r2SCAN+U predicts that ZnMnF4 (P21/c) has a field gradient Vzz (Zn) of 1.83 ×10²¹ V/m², a field gradient's asymmetry (Zn) of 0.34, a quadrupole coupling size (Zn) of 5.41 MHz, a highest NQR line (Zn) of 1.59 MHz, a field gradient Vzz (Mn) of 3.24 ×10²¹ V/m² and a field gradient's asymmetry (Mn) of 0.08. r2SCAN predicts that Ca$_{3}$SeF$_{3}$ (R$\bar{3}$) has a field gradient Vzz (F) of -1.10 ×10²¹ V/m² and a field gradient's asymmetry (F) of 0.53. r2SCAN predicts that WMoSn (I4/mmm) has a field gradient Vzz (W) of 8.85 ×10²¹ V/m², a field gradient's asymmetry (W) of 0.00, a field gradient Vzz (Mo) of -1.43 ×10²¹ V/m², a field gradient's asymmetry (Mo) of 0.00, a quadrupole coupling size (Mo) of 0.763 MHz and a highest NQR line (Mo) of 0.229 MHz. r2SCAN+U gives Ba$_{2}$TaMoO$_{6}$ (Fm$\bar{3}$m) a field gradient Vzz (Ba) of -0.018 ×10²¹ V/m², a field gradient's asymmetry (Ba) of 0.00, a quadrupole coupling size (Ba) of 0.104 MHz, a highest NQR line (Ba) of 0.052 MHz, a field gradient Vzz (Ta) of -0.14 ×10²¹ V/m² and a field gradient's asymmetry (Ta) of 0.00.